First-principles data

crystal	space group	system	method	remark	result
Sr$_{3}$Al$_{2}$Sn$_{4}$	#12	(010) facet, 4.5 Å film	HSE06 hybrid DFT	-	computed smallest direct gap 0.261 eV
Ca$_{2}$MgS$_{3}$	#164	-	HISS	-	computed smallest direct gap 4.960 eV; reciprocal of the direction-averaged inverse hole effective mass 0.538 m_e
PbClBr	#62	(010) facet, 9.1 Å film	HISS	-	computed smallest direct gap 4.494 eV
Cs2HgSnTe4 (100)	I-42m, #121	4.5 Å thick film	HISS	-	computed smallest direct gap 2.486 eV
Sc$_{2}$S$_{2}$Te	#71	(010) facet, 10.1 Å film	r2SCAN meta-GGA	-	computed smallest direct gap 1.702 eV
Ge$_{3}$Si	#26	(010) facet, 13.7 Å film, hydrogen-capped	HSE06 hybrid DFT	-	computed smallest direct gap 1.328 eV
Cs3BAs2	C2/c	-	DFT (PBEsol)	-	computed smallest direct gap 1.715 eV
RbBeF$_{3}$	#19	(001) facet, 6.3 Å film	HSE06 hybrid DFT	-	computed smallest direct gap 8.221 eV
Tl2HfBr2I4	C2/m	-	HSE03	-	computed smallest direct gap 2.858 eV
SbSeCl	#11	2D form, 2 layers	HSE06+D3(BJ)	-	computed smallest direct gap 1.828 eV; reciprocal of the direction-averaged inverse hole effective mass 1.264 m_e
In2GaAl2As5	C2	(100) surface, 4.6 Å film	HSE06 hybrid DFT	doubtful: the gap is so narrow that the bands may be crossed or inverted	computed smallest direct gap 0.789 eV
HgSnS	#156	(11$\bar{2}$0) facet, 9.9 Å film	DFT-LDA	-	computed smallest direct gap 1.222 eV
lanthanum tantalate	#88	(101) facet, 14.6 Å film	rMS-RPBEl	-	computed smallest direct gap 4.222 eV
α-strontium uranate	-	-	r2SCAN meta-GGA	-	computed smallest direct gap 2.621 eV
BiAlO$_{3}$	#54	(001) facet, 9.8 Å film	GW (G0W0 from r2SCAN)	-	computed smallest direct gap 3.891 eV
Zr$_{3}$TiSe$_{8}$	#166	2D form, 1 layer	rev-vdW-DF2	doubtful: the gap is so narrow that the bands may be crossed or inverted	computed smallest direct gap 0.124 eV